Q: What does DFT-PBE give for InSc2Y2N5 in I4/mmm, tetragonal (remark: doubtful: it includes the strain energy of another functional's geometry)?
A: The formation energy is -1.4 eV/atom.

Task: estimate the DFT-PBEsol result for HfSn3Ge2Si2O16 in P1 (remark: doubtful).
Answer: harmonic average of the effective mass of holes over crystal directions 6.364 m_e

Q: What does PET-OMAD-S (machine-learned potential) give for HgAg2Sr in Cmcm, orthorhombic?
A: The polycrystalline shear modulus in the Voigt-Reuss-Hill approximation is 15.34 GPa and the E_VRH is 41.98 GPa.

Q: What does HSE06@PBE give for a film with its surfaces parallel to the (101) planes of zirconium(IV) oxide (about 15 Å thick)?
A: The theoretical minimum direct energy gap is 5.822 eV.

Task: estimate the DFT (LDA) result for ordered Cd0.5Zn0.5Se (11-20) in R3m, rhombohedral (16.8 Å film).
Answer: IP 5.7 eV

Task: estimate the DFT-PBEsol result for L12 In3Sc (111) (10.3 Å film).
Answer: electron work function 4.2 eV

Q: What does DFT (LDA) give for Mn3FeRu2As3 in Amm2?
A: The net spin moment is 1.3 μ_B/atom.

Q: What does HSE06+D3(BJ)-ATM give for the (110) surface of HfPtS2Se2 in Imm2 (15.8 Å film)?
A: The E_vac − E_CBM is 5.3 eV.